DFT results

compound  space group  case  experiment  method  theoretical VBM–CBM gap [eV]
γ-indium(II) selenide  -  ε_[112̄0] = -1.6%, uniaxial  unstrained InSe (γ, R3m): band gap = 1.25 eV (single crystal, 298 K, PL peak energy, exfoliated multilayer flake about 20 nm thick, photoluminescence)  r²SCAN+D4  0.93
zinc zirconium oxide Zn₂ZrO₄  Pbam, #55  -  -  HSE06 hybrid DFT  4.42
ordered Hf₃Ta₀.₅Nb₀.₅Al₂  C2/m, #12  -  -  r²SCAN-L  0.00
P2OS2  Cmc21  -  -  HISS  2.59